{"compound": "Ga7PAs6", "space_group": "#119", "method": "PBEsol", "hole eff. mass (directional harmonic avg.) [m0]": 0.089}
{"compound": "Zn3CdAs4P4", "space_group": "#1", "method": "r2SCAN+rVV10", "hole eff. mass (directional harmonic avg.) [m0]": 0.240, "excess enthalpy over a mechanical mixture of I212121 CdAsP and I212121 ZnAsP [meV per atom]": 5.035}
{"compound": "Au2MgSiO4", "space_group": "#12", "method": "r²SCAN", "hole eff. mass (directional harmonic avg.) [m0]": 0.475}
{"compound": "LiCuAl2Se4", "space_group": "#82", "method": "r2SCAN+D4", "hole eff. mass (directional harmonic avg.) [m0]": 0.839}